Simulation summary

Compound & System & Method & Remark & Log10 of the uptake rate on Ru(0001) over that on Si3N4 (150 °C) & Log10 of the uptake rate on Ru(0001) over that on Si3N4 (250 °C) & Log10 of the uptake rate on Ru(0001) over that on Si3N4 (350 °C) \\
\hline
bare Ru(0001) versus amorphous Si$_3$N$_4$ with surface densities of 4.3 nm⁻² NH$_2$ and 4.3 nm⁻² NH & initial uptake of bis(ethylcyclopentadienyl)ruthenium after the inhibitor N,N-dimethylaniline (100 Pa; a full layer wherever it stays), precursor pressure of 10 Pa & transition-state theory on r²SCAN+rVV10 (no better than guessing on published processes) & this method missed its lab check on sticking probabilities; first steps on ideal surfaces, not a film's selectivity; one patch of a glass that a learned potential made; the slab has a lower form; this approach missed its lab check on selectivity; uptake on Ru(0001) is rough; uptake on Si3N4 is rough & 12.9 & 10.4 & 8.7 \\